Calculations on Cs3Ba5Pt4Zn3C12P [P3m1] (no spin) with r2SCAN+rVV10 yield a density of 5.81 g/cm³, a cohesive energy of 5.37 eV/atom and a states at Fermi level of 0.354 per eV per atom.